Computed values

1. Ca2BaP2 (0001) (P-3m1, trigonal), top layer Ca, then P, from the bulk band edges: r2SCAN+rVV10 ionization potential 3.18 eV